When PdPt3Ge2Si2 in Pm is calculated with rSCAN (remark: doubtful: it includes the strain energy of another functional's geometry), the mixing energy relative to Pd2GeSi and Pt2GeSi in the Pmn21 structure is -13.40 meV/atom.

We ran r2SCAN meta-GGA on Pd3Pt5Ge4Si4 in Cm (remark: doubtful: it includes the strain energy of another functional's geometry) and found that its mixing energy relative to Pd2GeSi and Pt2GeSi in the Pmn21 structure is -19.22 meV/atom.